{"formula": "Pb2TiVO6", "sg": "I4mm", "xc": "r2SCAN+rVV10", "E_f [eV/atom]": -2.39}